Calculated properties

## monoclinic K2SrCdNiS4 (Cm, no. 8)
MACE-MPA-0 (machine-learned potential) results
Hill shear modulus: 10.28 GPa
Young's modulus E in the Hill approximation: 26.20 GPa
Γ-point frequency of the computational cell's topmost phonon branch: 271.9 cm-1
mixing energy relative to K2SrCd2S4 and K2SrNi2S4 in the C2/m structure: 49.71 meV per atom
Poisson's ratio (Voigt–Reuss–Hill average): 0.275
polycrystalline P-wave velocity: 3.232 km s⁻¹

## Ti4IrPt (P4/mmm)
MACE-MPA-0 (machine-learned potential) results
Hill shear modulus: 76.32 GPa
Young's modulus E in the Hill approximation: 203.1 GPa
C11: 281.1 GPa
C12: 170.2 GPa
C13: 156.1 GPa
C33: 269.0 GPa